DFT results

1. A15 V3Ir (space group Pm-3n), Sb substituting for Ir, 1 in 8: GGA-PBEsol substitution energy 1.56 eV